Computed values

Calculations on monoclinic K1 La1 S4 Si1 [P21] with r2SCAN+rVV10 yield an energy separation between the two highest valence bands of 0.15 eV.

With r²SCAN, we obtain for Dy3WO6(BO3) [P63] an energy separation between the two highest valence bands of 0.00 eV.